Calculated properties

According to DFT (PBEsol), ordered HfPtZn0.5Hg0.5 (No. 12) (+1.6% biaxial strain in the (001) plane) has a lowest zone-centre optic mode frequency (negative when imaginary) of 49.52 1/cm.
According to DFT (LDA), MgY2SiO6 (R-3) has an atomic volume of 9.9 A^3/atom.
At the LAK level, CoCuAl2 (No. 123) shows an atomic volume of 12.6 A^3/atom.
According to PET-MAD-S 1.6 (machine-learned potential), ordered InCl0.4Br0.6 (No. 12) has an elastic-constant Debye temperature T_D of 108.5 K.